First-principles data

* (La, Sc) co-substituted perovskite BaTiO3 (2 La on Ba sites and 2 Sc on Ti sites per 8 formula units), Cm (No. 8), one SQS, σij = 0: r2SCAN+rVV10 (remark: not checked against measurements) mean lanthanum–ligand distance 2.706 Å, min. La bond length 2.497 Å, CN_eff(La) 10.8, max. La displacement from ideal site 0.21 Å, mean barium–ligand distance 2.860 Å, min. Ba bond length 2.774 Å